Calculated properties

HSE06 on r2SCAN geometries gives an O atom (bonded to 3 In and 2 Zn; 2.65 Å from the defect) at an O vacancy holding one H (charge -1; as H on metal; the missing O was bonded to 1 In and 3 Zn; nearest metals In at 1.6 Å, Zn at 2.0 Å, Zn at 2.0 Å, Zn at 2.2 Å and Zn at 3.1 Å) in amorphous In-Ga-Zn oxide (In:Ga:Zn = 2:1:3) (remark: such values missed their lab check; a learned potential made the glass; it may ionize in a larger cell; metals trap two of the electrons, and in HSE06 such forms are almost never as stable as charge +1) a C_Q(¹⁷O) of -2.62 MHz. r2SCAN gives an O atom (bonded to 2 Ga and 1 Zn; 3.15 Å from the defect) at interstitial H (charge -1; as a hydroxyl; nearest metals Ga at 2.5 Å, Zn at 2.6 Å, Zn at 2.8 Å, Zn at 2.8 Å and Ga at 3.1 Å) in amorphous Ga-Zn mixed oxide with a molar Ga-to-Zn ratio of 1:1 (remark: such values missed their lab check; a learned potential made the glass; metals trap two of the electrons; includes a lasting rearrangement of the glass) a C_Q(¹⁷O) of 5.70 MHz and an asymmetry parameter η of the electric field gradient tensor of 0.16. LAK on r2SCAN geometries predicts that an O atom (bonded to 2 In and 2 Zn; 3.21 Å from the defect) at interstitial H (charge -1; as H on metal; nearest metals Zn at 1.7 Å, Zn at 1.8 Å, In at 2.9 Å, Zn at 3.0 Å and Zn at 3.2 Å) in amorphous In-Zn mixed oxide with a molar In-to-Zn ratio of 1:2 (remark: such values missed their lab check; a learned potential made the glass; usually not the lowest form at this charge) has a C_Q(¹⁷O) of 1.14 MHz. HSE06 on r2SCAN geometries predicts that an O atom (bonded to 3 Ga; 3.57 Å from the defect) at an O vacancy (charge 0; the missing O was bonded to 2 In and 2 Ga; nearest metals In at 1.9 Å, Ga at 1.9 Å, Ga at 2.4 Å, In at 2.4 Å and In at 3.6 Å) in amorphous In-Ga-Zn oxide (In:Ga:Zn = 2:3:1) (remark: such values missed their lab check; a learned potential made the glass) has a C_Q(¹⁷O) of 4.58 MHz. HSE06 on r2SCAN geometries gives an O atom (bonded to 3 Ga; 3.12 Å from the defect) at an O vacancy (charge 0; the missing O was bonded to 3 Ga and 1 Zn; nearest metals Ga at 1.6 Å, Ga at 1.8 Å, Ga at 2.1 Å, Zn at 2.7 Å and Ga at 3.5 Å) in amorphous Ga-Zn mixed oxide with a molar Ga-to-Zn ratio of 5:1 (remark: such values missed their lab check; a learned potential made the glass) a C_Q(¹⁷O) of 5.59 MHz. LAK on r2SCAN geometries gives an O atom (bonded to 2 In and 2 Ga; 3.02 Å from the defect) at an O vacancy (charge +2; the missing O was bonded to 1 In and 2 Ga; nearest metals Ga at 1.8 Å, In at 2.1 Å, Ga at 2.6 Å, Ga at 3.2 Å and In at 3.3 Å) in amorphous In-Ga oxide (In:Ga = 1:2) (remark: such values missed their lab check; a learned potential made the glass; includes a lasting rearrangement of the glass; the sign means little, as η is near 1) a C_Q(¹⁷O) of -1.52 MHz. HSE06 on r2SCAN geometries predicts that an O atom (bonded to 2 Ga and 1 Zn at 1.86 to 1.97 Å) in amorphous In-Ga-Zn oxide (In:Ga:Zn = 1:4:1) (defect-free, quenched sample 7) (remark: such values missed their lab check; a learned potential made the glass) has a C_Q(¹⁷O) of 4.16 MHz. LAK on r2SCAN geometries gives an O atom (bonded to 2 In and 1 Ga; 3.74 Å from the defect) at an O vacancy holding one H (charge -1; as H on metal; the missing O was bonded to 3 In; nearest metals In at 1.9 Å, In at 2.0 Å, In at 2.4 Å, In at 3.0 Å and Ga at 3.5 Å) in amorphous In-Ga-Zn oxide (In:Ga:Zn = 3:2:1) (remark: such values missed their lab check; a learned potential made the glass; metals trap two of the electrons, and in HSE06 such forms are almost never as stable as charge +1; the sign means little, as η is near 1) a C_Q(¹⁷O) of -5.07 MHz.